| Crystal | Symmetry | Method | Mixing energy relative to CuAlSe2 and CuAlS2 in the I-42d structure [meV/atom] |
|---|---|---|---|
| CuAlSeS | Cc, No. 9 | r2SCAN+SOC | 5.260 |
| Cu2Al2Se3S | C2, No. 5 | r2SCAN+SOC | 4.353 |
| Cu2Al2SeS3 | C2, No. 5 | r2SCAN+SOC | 5.345 |